Simulation summary

Crystal & Space group & System & Theory & Remark & Diagonal element of the isotropic on-site force-constant matrix of Ge [eV/Å²] \\
\hline
zinc-blende ZnSe & F-43m & Ge on Zn's site, neutral & HSE06 & from a small supercell, whose images affect the defect strongly & 6.5 \\